{"compound": "α-Si3N4", "system": "interstitial Zn (Zn_i)", "method": "G0W0@r²SCAN + r²SCAN relaxation energies", "remark": "a lower state may be missing; the guest may have taken a host atom's site; an unsure finite-size correction; the host's gap may be too narrow; not converged with the cell's size; not checked against measurements", "E(0/3-) - E_VBM [eV]": 5.94}
{"compound": "InGaZnO4", "space_group": "P2/m", "system": "Al at the Ga position next to the O vacancy (Al_Ga–V_O), with an ordered cation distribution, O site with local environment 1 Ga + 3 In, mean neighbour distance 2.15 Å, net spin moment 1 μB when the charge is +1 and 0 μB when it is 0, in a metastable geometry when it is 0", "method": "HISS", "remark": "one charge is never the lowest (negative U); the pair isn't bound at some charges; this method missed its lab check", "E(+/0) - E_VBM [eV]": 3.51, "E_CBM - E(+/0) [eV]": 0.53}